According to DFT (r2SCAN), orthorhombic Cd$_{2}$PdSr in Cmcm (crystal structure from r2SCAN, cell edges a, c, b in order of increasing length) has a ballistic conductance per area (across the (001) plane) of 0.564 ×10¹⁵ S/m², a ballistic conductance per area (across the (100) plane) of 0.481 ×10¹⁵ S/m², a ballistic conductance per area (across the (010) plane) of 0.318 ×10¹⁵ S/m², a ballistic conductance per area (across the (110) plane) of 0.482 ×10¹⁵ S/m², a ballistic conductance per area (across the (101) plane) of 0.522 ×10¹⁵ S/m² and a ballistic conductance per area (across the (011) plane) of 0.506 ×10¹⁵ S/m².
At the LAK on r2SCAN geometries level, a Ga atom (bonded to 4 O; 3.90 Å from the defect) at an O vacancy holding one H (charge -1; as H on metal; the missing O was bonded to 2 In and 1 Zn; nearest metals Zn at 1.7 Å, In at 1.7 Å, In at 2.3 Å, Zn at 3.2 Å and In at 3.3 Å) in low-density amorphous InGaZnO$_{4}$ (5.53 g/cm³) (remark: such values missed their lab check; a learned potential made the glass; metals trap two of the electrons, and in HSE06 such forms are almost never as stable as charge +1) shows a quadrupole coupling C_Q of ⁷¹Ga of -14.4 MHz.
According to CCSD(T)//ωB97X-D3(BJ), fragmentation of a free LuH molecule into Lu⁺ + H⁻ by inelastic electron scattering (remark: not checked against measurements) has a thermochemical threshold energy at 0 K of 7.64 eV.
At the a mean-field microkinetic model on r2SCAN+rVV10//rev-vdW-DF2 (worse than guessing on published processes) level, thermal ALD of NbSi$_{2}$ on Si-terminated NbSi$_{2}$(10$\bar{1}$2) using Nb(CH$_{3}$)$_{3}$Cl$_{2}$, SiCl$_{4}$ and H$_{2}$ in sequence (doses: 10 Pa for 2 s then 100 Pa for 10 s then 100 Pa for 10 s, with 5 s purges) (remark: this model missed its lab check; the model has no sink for the precursor's carbon, so any that stays limits growth; some by-products' volatility is assumed; saturation is unsure, as dense layers rebuild the surface; no growth of NbSi2, with solid C favoured; that may be false, as this functional puts deposition too far uphill; not yet steady) shows a net Nb growth per cycle (100 °C) of 0.00 atoms/nm², a net Si growth per cycle (100 °C) of 0.00 atoms/nm², a net Nb growth per cycle (200 °C) of 0.013 atoms/nm² and a net Si growth per cycle (200 °C) of -0.014 atoms/nm².